DFT results

crystal	symmetry	system	functional	remark	result
zincblende zinc sulfide	F-43m	P-for-S substitution, total spin moment of 1 μB in the +2 charge state and 0 μB in the +1 charge state	DFT-HSE06	one charge is never the lowest (negative U); from an extrapolated curve; such values missed their lab check	reorganization energy in charge state +2, from the optimized geometry of charge state +1 0.53 eV; Huang–Rhys factor for lattice relaxation after the charge-state change +1 → +2, evaluated in charge state +2 35
amorphous In-Ga-Zn oxide (In:Ga:Zn = 1:3:2)	-	O atom (bonded to 2 Ga and 1 Zn; 1.82 Å from the defect) at interstitial H (charge +1; as a hydroxyl; nearest metals Ga at 2.4 Å, Zn at 2.6 Å, Ga at 2.7 Å, Ga at 2.9 Å and Zn at 3.0 Å)	HSE06 on r²SCAN geometries	such values missed their lab check; a learned potential made the glass	electric quadrupole coupling constant C_Q of the O-17 nucleus 4.38 MHz